DFT results

La₃Ta₂O₂N₅ (I4/mmm, tetragonal) by r2SCAN shifted to the HSE06 gap → refractive index perpendicular to the c axis at 589 nm 3.03, refractive index at 589 nm for light polarized along c 2.87
Li₂CaUF₈ (I-4, tetragonal) by r2SCAN+U shifted to the HSE06 gap → refractive index perpendicular to the c axis at 589 nm 1.51, refractive index at 589 nm for light polarized along c 1.54
HgO2 (Pbca) by r2SCAN+rVV10 shifted to the HSE06 gap → refractive index at 589 nm for light polarized along a 2.76, nb(589 nm) 2.26, refractive index at 589 nm for light polarized along c 2.15
BaYBr₅ (C2/c, monoclinic) by r2SCAN+rVV10 shifted to the HSE06 gap → index of refraction at 589 nm for light polarized 31° from the c-axis 1.88, nb(589 nm) 1.90, n(589 nm) at 54° from the a axis 1.94
C3H4Cl2CuN2S (P21/c) by r2SCAN+rVV10 shifted to the HSE06 gap → refractive index at 589 nm for light polarized along a 1.77, refractive index at 589 nm normal to the ab plane 1.96, nb(589 nm) 1.96
Na₃YPu₂Se₆ (C2/m, monoclinic) by r2SCAN+rVV10 shifted to the HSE06 gap → n(589 nm) nearly ⊥ ab 2.27, n(589 nm) at 6° from the a axis 2.55, nb(589 nm) 2.60
CsPdPS₄ (I4/mcm, tetragonal) by r2SCAN+rVV10 shifted to the HSE06 gap → refractive index perpendicular to the c axis at 589 nm 1.95, refractive index at 589 nm for light polarized along c 2.46
Tl₆Br₅F (C2/m, monoclinic) by r2SCAN+rVV10 shifted to the HSE06 gap → index of refraction at 589 nm for light polarized 24° from the c-axis 2.40, nb(589 nm) 2.43, n(589 nm) at 47° from the a axis 2.46
(C₆H₁₀N₂)Cl₂ (P-1, triclinic) by r2SCAN+rVV10 shifted to the HSE06 gap → n(589 nm) at 37° from the a axis 1.62, index of refraction at 589 nm for light polarized 31° from the c-axis 1.87, RI at 589 nm (vibration direction 47° from b) 1.91
CsBeBr3 (C2/m) by r2SCAN+rVV10 shifted to the HSE06 gap → n(589 nm) at 40° from the a axis 1.76, index of refraction at 589 nm for light polarized 41° from the c-axis 1.78, nb(589 nm) 1.79
GaHCl₂ (C2/c, monoclinic) by r2SCAN+rVV10 shifted to the HSE06 gap → index of refraction at 589 nm for light polarized 28° from the c-axis 1.75, nb(589 nm) 1.77, n(589 nm) at 24° from the a axis 1.78
Cs₂TcBr₄Cl₂ (C2/m, monoclinic) by r2SCAN+rVV10 shifted to the HSE06 gap → n(589 nm) at 33° from the a axis 2.03, index of refraction at 589 nm for light polarized 33° from the c-axis 2.14, RI at 589 nm (vibration direction 3° from b) 2.18
Na₃ScPu₂Te₆ (C2/m, monoclinic) by r2SCAN+rVV10 shifted to the HSE06 gap → n(589 nm) nearly ⊥ ab 2.61, nb(589 nm) 3.04, n(589 nm) at 5° from the a axis 3.08
CaMg(PO₄)F (C2/c, monoclinic) by r2SCAN shifted to the HSE06 gap → refractive index at 589 nm for light polarized along a 1.61, refractive index at 589 nm normal to the ab plane 1.61, nb(589 nm) 1.63 [expt.: refractive index 1.594 (isokite, at 589 nm, monoclinic)]
Cs3NdAs2O6 (P-3m1) by r2SCAN shifted to the HSE06 gap → refractive index perpendicular to the c axis at 589 nm 1.90, refractive index at 589 nm for light polarized along c 1.82
CuSbOS (P4/nmm) by r2SCAN shifted to the HSE06 gap → refractive index perpendicular to the c axis at 589 nm 4.33, refractive index at 589 nm for light polarized along c 4.31
Sr₂Pt(OH)₈ (P2₁/c, monoclinic) by r2SCAN shifted to the HSE06 gap → n(589 nm) nearly ⊥ ab 1.77, nb(589 nm) 1.78, n(589 nm) at 10° from the a axis 1.79
K₂BiAuCl₆ (P1, triclinic) by r2SCAN shifted to the HSE06 gap+SOC → index of refraction at 589 nm for light polarized 13° from the c-axis 1.89, n(589 nm) at 58° from the a axis 1.94, RI at 589 nm (vibration direction 28° from b) 2.02
C₁₀H₁₀Ag₃N₃O₁₂S₂ (Pc, monoclinic) by r2SCAN+rVV10 shifted to the HSE06 gap → n(589 nm) at 18° from the a axis 1.69, nb(589 nm) 1.80, index of refraction at 589 nm for light polarized 52° from the c-axis 1.98
Tl₂VBr₂Cl₄ (Immm, orthorhombic) by r2SCAN+U+rVV10 shifted to the HSE06 gap → refractive index at 589 nm for light polarized along a 2.75, nb(589 nm) 2.51, refractive index at 589 nm for light polarized along c 2.66
C10H10Br2Cl4CuN2 (C2/c) by r2SCAN+rVV10 shifted to the HSE06 gap → index of refraction at 589 nm for light polarized 22° from the c-axis 1.72, nb(589 nm) 1.79, n(589 nm) at 19° from the a axis 1.82
AgSb(PO4)2 (P-3) by r2SCAN shifted to the HSE06 gap → refractive index perpendicular to the c axis at 589 nm 1.73, refractive index at 589 nm for light polarized along c 1.79
FrSr2AtO6 (R3) by r2SCAN shifted to the HSE06 gap → refractive index perpendicular to the c axis at 589 nm 1.93, refractive index at 589 nm for light polarized along c 1.92
SrZrF6 (Cmme) by r2SCAN shifted to the HSE06 gap → refractive index at 589 nm for light polarized along a 1.53, nb(589 nm) 1.55, refractive index at 589 nm for light polarized along c 1.54
ordered Ba₂.₂₅Ca₀.₇₅MoN₄ (P2₁, monoclinic) by r2SCAN shifted to the HSE06 gap → n(589 nm) at 4° from the a axis 2.47, nb(589 nm) 2.48, n(589 nm) nearly ⊥ ab 2.48
Cs₃Y₃PuS₈ (R-3m, rhombohedral) by r2SCAN+rVV10 shifted to the HSE06 gap → refractive index perpendicular to the c axis at 589 nm 2.41, refractive index at 589 nm for light polarized along c 2.12
Sr₃Sn₂S₇ (Pbam, orthorhombic) by r2SCAN shifted to the HSE06 gap → refractive index at 589 nm for light polarized along a 2.75, nb(589 nm) 2.66, refractive index at 589 nm for light polarized along c 2.56
Cs2SiTe2Se (C2/m) by r2SCAN+rVV10 shifted to the HSE06 gap → nb(589 nm) 2.09, index of refraction at 589 nm for light polarized 59° from the c-axis 2.30, n(589 nm) at 23° from the a axis 2.38
Y2CoPdO6 (P21/c) by r2SCAN+U shifted to the HSE06 gap → n(589 nm) at 9° from the a axis 2.90, n(589 nm) nearly ⊥ ab 2.97, nb(589 nm) 3.05
CH₇N₅O₃ (P-1, triclinic) by r2SCAN+rVV10 shifted to the HSE06 gap → RI at 589 nm (vibration direction 29° from b) 1.43, RI at 589 nm (vibration direction 62° from b) 1.73, index of refraction at 589 nm for light polarized 33° from the c-axis 1.75
CsGd(NH2)4 (Cc) by r2SCAN shifted to the HSE06 gap → n(589 nm) at 42° from the a axis 1.68, index of refraction at 589 nm for light polarized 19° from the c-axis 1.71, nb(589 nm) 1.72
Ga₂MoO₆ (P4₂/mnm, tetragonal) by r2SCAN shifted to the HSE06 gap → refractive index perpendicular to the c axis at 589 nm 2.50, refractive index at 589 nm for light polarized along c 2.65